First-principles data

r2SCAN run on Ba6In5N (barium indium nitride) (R-3c, No. 167), (10-11)-oriented surface, In-terminated, with In, Ba, BaIn (out of Ba2In) and Ba beneath finished: vacuum work function = 2.80 eV